Computed values

Ru(0001) with one fcc-bound H atom per top-layer Ru atom, Al atom (in C4H10AlO; bonded to O and C, and to 2 Ru of the surface) of reacted AlMe2(OiPr) (split into C4H10AlO (on Ru) and CH4 (with H from the slab, with no bond to the surface)), adsorption density 0.99 nm⁻² by PBEsol ΔSCF on r2SCAN+rVV10 geometries (remark: its lab check passed, but had no case like this; its calibration, in a metal, may not carry over; other products may be lower) -> E_B(Al 2p3/2) (E_F = 0, calibrated to one experimental line) 72.52 eV
the gas-phase dissociative ionization e⁻ + AlH(NCO) → Al(NCO) + H⁺ + 2 e⁻ by PBE0-D3(BJ)//ωB97X-D3(BJ) (remark: not checked against measurements) -> thermochemical reaction threshold ΔE(0 K) 15.25 eV
asymmetric 33.6° grain boundary (-2 -13 5)/(-3 -3 2) (Σ33) in CsCl-type NiAl by PBEsol + Landauer transport (remark: the same calculation in r2SCAN missed its lab check on pure metals' clean boundaries) -> AR 0.880 fΩ m², mean electron reflection probability for incidence from the (-2 -13 5) grain 46.5 %, mean electron reflection probability for incidence from the (-3 -3 2) grain 49.3 %, area-normalized Landauer conductance 0.5442 ×10¹⁵ S/m²
gaseous TiF2⁻, doublet, anion of: titanium difluoride by B2GP-PLYP-D3(BJ)//ωB97X-D3(BJ) -> electronic energy of the S = 3/2 state relative to the S = 1/2 state 0.36 eV
a-HfO2 with an OH site density of 6.7 sites/nm², reaction O-H* + Hf(MeCp)2Me2 → O-Hf(MeCp)2Me* + CH4 (Hf(MeCp)2Me2 = dimethylbis(methylcyclopentadienyl)hafnium) at a full inhibitor layer of acetic acid (bound by AcOH + OH* → C2H3O2* + H2O; 6.7 per nm²), less one molecule per cell,, slab cell with a surface area of 1.19 nm² by r2SCAN+rVV10 (remark: not checked against measurements; a surface atom is drawn up, over an unknown barrier; one patch of a glass that a learned potential made) -> energy of the adsorbed products relative to the separated reactants -1.72 eV, E(separated products) − E(separated reactants) -1.61 eV
the gas-phase dissociative electron attachment e⁻ + GaMe2(CH2tBu) → GaMe2⁻ + CH2tBu by r2SCAN-D4//ωB97X-D3(BJ) (remark: not checked against measurements) -> thermochemical reaction threshold ΔE(0 K) 1.96 eV
(11-26) twin boundary of TaN in its WC-type structure by DFT (r2SCAN) (remark: not checked against measurements) -> work of separation W_sep to relaxed, clean crystal surfaces 5.02 J/m2, bulk cleavage energy on the grain boundary planes 7.72 J/m2
otherwise H-covered 4H-SiC(0001), reaction C2H4(g) → C2H4* (addition to dangling bonds; one C atom bonds to each site) at two neighbouring top atoms (bare Si and bare Si), 0.98 nm² cell by ωB97M-V//r2SCAN+rVV10 (remark: not checked against measurements; its electronic state is in doubt) -> reaction energy from separated reactants to product -4.35 eV
elementary step Ir(CH2CHCH2)* → Ir(CH2CHCH)* + H* on the Si-terminated (011) surface of IrSi (axes b < a < c) by harmonic transition-state theory on r2SCAN+rVV10//rev-vdW-DF2 (remark: the same calculation in rev-vdW-DF2 missed its lab check on barriers; the barrier may be too low, as DFT didn't follow the whole path) -> log10 of the forward rate constant in s⁻¹ at 200 °C -2.0, log10 of the forward rate constant in s⁻¹ at 300 °C 0.5, log10 of the forward rate constant in s⁻¹ at 400 °C 2.3, log₁₀(k_−1/s⁻¹), reverse step, per site with θ = 1 for each reacting adsorbate, T = 300 °C 3.7
clean Si(001)-(2×1) surface, reaction H2O(g) → OH* + H* (dissociative adsorption) at neighbouring atoms of two dimers in one row (bare Si and bare Si), lateral cell area of 2.36 nm² by rev-vdW-DF2//r2SCAN+rVV10 (remark: r2SCAN+rVV10 missed its lab check on barriers; the path was followed in a higher electronic state) -> ΔE‡ (from the adsorbed state) 0.27 eV, saddle-point energy relative to the separated reactants -0.52 eV, backward reaction barrier 1.61 eV
cubic In2O3, complex formed by C on the O site and C on the O site, charge-state-specific ground-state geometry by DD-r2SCAN (remark: not checked against measurements) -> relaxation volume of the defect with charge +4, electron chemical potential at the VBM 21.6 Å^3, relaxation volume in charge state +4 with the Fermi level at the conduction band minimum 44.3 Å^3, min. slope of formation energy vs. (001) biaxial tensile strain across orientational variants of the defect, q = +4, E_F = VBM -259 meV/%, largest (most positive) strain derivative of the formation energy among defect orientations, (001) biaxial tension, charge state +4, Fermi level at the valence band maximum -235 meV/%, strain derivative of the defect formation energy for uniaxial stress along [110] (tensile strain positive), charge state +4, E_F at the VBM, minimum over defect orientations -110 meV/%, upper limit over orientations of the formation energy vs. tensile strain slope, uniaxial stress along [110], charge +4, Fermi energy at the valence band edge -65 meV/%
reaction iPr-amd* → CH3CH(CH3)NCCH3* + CH3CH(CH3)N* on Ni/Si-terminated NiSi(111), iPr-amd: N,N'-diisopropylacetamidinate by rev-vdW-DF2 -> stretched C-N bond length in the TS geometry (bond breaking) 1.89 Å, imaginary frequency of the transition state (magnitude, rigid slab) 246 cm^-1, Bader charge on the adsorbate in the transition state (net) -2.13 e, E_ZPE(TS) − E_ZPE(IS) -0.04 eV
thermal ALD of CuAl2 on Al-terminated θ-CuAl2(001) from Cu(hfac)(vtms), then AlI3, then H2, doses: 10 Pa for 2 s then 100 Pa for 10 s then 100 Pa for 10 s, with 5 s purges, hfac: hexafluoroacetylacetonate, vtms: vinyltrimethylsilane, SiC5H12 by a mean-field microkinetic model on r2SCAN+rVV10//rev-vdW-DF2 (worse than guessing on published processes) (remark: this model missed its lab check; the model has no sink for the precursor's carbon, so any that stays limits growth; saturation is unsure, as dense layers rebuild the surface; no growth of CuAl2, with solid Al2O3 favoured; that may be false, as this functional puts deposition too far uphill; not yet steady) -> net Al growth per cycle at 300 °C 0.00 atoms/nm², net Cu growth per cycle at 300 °C 0.0068 atoms/nm², net Al growth per cycle at 400 °C 0.00 atoms/nm², net Cu growth per cycle at 400 °C 0.00 atoms/nm²
(010) YF3, reaction Y(PMe3)* + 3 F* → Y vacancy + YF3(PMe3)(g) at a top Y atom (originally bonded to 8 F), A = 1.66 nm² per surface cell by rev-vdW-DF2//r2SCAN+rVV10 (remark: not checked against measurements) -> desorption energy of the volatile etch product 5.35 eV
single Ir adatom on bare C54-TiSi2(001), surface reactions not excluded by r2SCAN+rVV10 (remark: this method missed its lab check; may include a change of the surface itself; it reacts with the surface, and a lower structure may well be missing; the thin slab distorts; the surface is metastable, as it has a lower form) -> energy required to remove the adatom from the surface to vacuum as a free atom 8.73 eV
α-Al2O3 [R-3c], complex formed by F on the O site and a vacancy on the Al sublattice, charge 0, spin 1, about C1 symmetry, nucleus: F with 3 Al at 1.85 to 2.06 Å, part of the defect, 3.1 Å from the atom with the most spin by PBEsol on HSE06 geometries (remark: in a test radical the isotropic part was over 25% off the all-electron value) -> isotropic part of the fluorine-19 hyperfine coupling -2.81 MHz, b(¹⁹F) in A∥ = a + 2b 2.03 MHz
Si0.5Ge0.5(100)-(2×1) slab whose dimer atoms each carry one H, N atom (in F2N; bonded to 2 F, and to Ge of the surface) of reacted NF3 (split into F2N (on Ge) and F (on Si)), adsorption density 0.82 nm⁻² by r2SCAN on r2SCAN+rVV10 geometries (remark: one random arrangement of the alloy; other products may be lower; less sure, as electrons probably drifted into a level that the hole pulls down) -> Bader charge of N with the core hole (hole charge included) 0.08 e, Bader electrons gained by the adsorbate upon core-hole creation (overestimates the charge transfer) 0.53
gaseous InMe2(NSi2H6), name: (disilylamido)dimethylindium by ωB97M-V//ωB97X-D3(BJ) -> ΔE_relax (cation, neutral geometry → cation geometry) -0.73 eV
wurtzite GaN with 33.3% Sc on the cation sublattice, (0001) film, +1% biaxial strain, one Ga32Sc16N48 SQS, single-domain by r2SCAN+rVV10 (remark: not checked against measurements) -> 33 component of the piezoelectric stress tensor e 2.11 C/m², 31 component of the piezoelectric stress tensor e -0.51 C/m², 15 component of the piezoelectric stress tensor e -0.20 C/m², e31,f piezoelectric coefficient of a substrate-clamped film -1.73 C/m²
chain-C6 adsorbed on Si-terminated tetragonal MoSi2(112), chain-C6: a chain of bare carbon atoms by rev-vdW-DF2 -> q_ads (Bader) -5.86 e, ΔWF on adsorption, 1.24 nm² per adsorbate -0.01 eV, highest harmonic wavenumber of the adsorbate 1298 cm^-1
SiO2 [P3121], α-quartz structure, in uniaxial strain normal to (10-10), lateral lattice held by DFT (r2SCAN) (remark: past the peak, where the crystal may have given way) -> interatomic distance of the most elongated Si-O neighbor pair at 37.5% strain in tension 1.938 Å
vapor-phase InCl2(OCH2CF3) splitting into neutral InCl2 and OCH2CF3 fragments by r2SCAN-D4//ωB97X-D3(BJ) (remark: not checked against measurements) -> bond strength (BDE, 0 K) 2.92 eV
gaseous GaMe2(acac), name: (acetylacetonato)dimethylgallium by ωB97M-V//ωB97X-D3(BJ) -> C 2p contribution to the hole orbital after ionisation without geometry relaxation 62 %, O 2p contribution to the hole orbital after ionisation without geometry relaxation 32 %, RMS radius of the orbital vacated by vertical ionization 2.2 Å
the gas-phase dissociative electron attachment e⁻ + AlMe3(py) → AlMe3⁻ + pyridine, py: pyridine by B2GP-PLYP-D3(BJ)//ωB97X-D3(BJ) (remark: not checked against measurements) -> thermochemical reaction threshold ΔE(0 K) 1.24 eV
c-C(CHCH3)CHCHCHCHCH/Mo(110) by rev-vdW-DF2 -> shortest H–Mo bond length between adsorbate and surface 2.14 Å, shortest C–Mo bond length between adsorbate and surface 2.15 Å, largest C-C bond length inside the adsorbate 1.52 Å
Au single atom on suspended monolayer h-BN containing a four-atom vacancy cluster (N + 3 nearest neighbours) by rev-vdW-DF2 on r2SCAN+rVV10 geometries (remark: the same calculation in r2SCAN+rVV10 missed its lab check) -> E_sheet + E_free atom − E_sheet+atom at the most stable site 3.86 eV, energy of the lowest-energy site referenced to the adatom on the pristine sheet -3.49 eV
vacancy-compensated Lu-doped ZrO2 (monoclinic, P21/c) with 12.5% Lu on cation sites and 3.12% vacancies on O sites, fully relaxed, single Zr28Lu4O62 SQS by HSE06 on r2SCAN+rVV10 geometries (remark: not checked against measurements) -> highest occupied energy level vs. that of the polar Pca2_1 polymorph, aligned on the anions -0.02 eV, CBO with respect to the polar Pca21 phase, aligned at the anions -0.24 eV
reaction ReO2Cl(g) → ReO2(g) + Cl(g) by CCSD(T)//ωB97X-D3(BJ) (remark: not checked against measurements; some of this molecule's thresholds have a large triples correction) -> bond strength (BDE, 0 K) 4.77 eV
electron-induced heterolytic cleavage SbCl3(OH2) → SbCl2(OH2)⁺ + Cl⁻ in the gas phase by B2GP-PLYP-D3(BJ)//ωB97X-D3(BJ) (remark: not checked against measurements) -> thermochemical reaction threshold ΔE(0 K) 7.00 eV
O2_i molecule in a-In-Ga-Zn-O at an In:Ga:Zn atomic ratio of 1:1:2 by DFT (r2SCAN) (remark: a learned potential made the glass; not checked against measurements, and a related check on crystals missed) -> site-to-site standard deviation of the 0/-2 thermodynamic transition level (sites beside voids) 0.23 eV, site-to-site standard deviation of the 0/-1 thermodynamic transition level (sites beside voids) 0.22 eV, site-to-site standard deviation of the -1/-2 thermodynamic transition level (sites beside voids) 0.34 eV
freestanding (0001)-oriented film of wurtzite GaN (P63mc, 7 cation layers thick), uncovered surfaces by r2SCAN on r2SCAN+rVV10 geometries (remark: not checked against measurements; unsure, as the film's gap is nearly or fully closed in r2SCAN+rVV10; includes the effect of the field from its faces' net charge) -> slab energy in excess of the bulk crystal divided by the total area of both surfaces 3.325 J/m2, relative energy (bulk P63mc wurtzite taken as zero) 520.8 meV per cation
the gas-phase reaction Cu(iPr-fmd) → Cu + iPr-fmd, iPr-fmd: N,N'-diisopropylformamidinato by PBE0-D3(BJ) (remark: not checked against measurements) -> BDE at 298 K 247.4 kJ/mol, reaction entropy ΔS_r (298 K, 1 bar) 142 J/(mol K)